- tetragonal La2CuAu3In4 (space group P-4m2, No. 115): SCAN+rVV10 (remark: doubtful: it includes the strain energy of another functional's geometry) ΔEf -0.70 eV/atom
- orthorhombic CsCuZnSe2 (space group Cmme, No. 67): DFT-r2SCAN ΔEf -0.86 eV/atom
- Ga3In3P2Sb4 (space group Cm): DFT-PBEsol ΔEf -0.10 eV/atom
- Ba2SrZr2TiO9 (space group P-3m1): DFT-HSE06 ΔEf -3.40 eV/atom
- tetragonal ordered Sr0.5Ca0.5TiN2 (space group P4mm, No. 99): DFT-PBEsol ΔEf -1.53 eV/atom
- high-pressure cubic palladium(II) fluoride: vdW-DF-cx (remark: doubtful: it includes the strain energy of another functional's geometry) ΔEf -1.03 eV/atom; vs expt.: formation enthalpy -495 kJ/mol (cubic (fluorite-type))
- tetragonal LiNbPt2 (space group P4/mmm, No. 123): RPA@r2SCAN ΔEf -0.63 eV/atom
- tetragonal ZrPd6Bi (space group P4/mmm, No. 123): BEEF-vdW ΔEf -0.51 eV/atom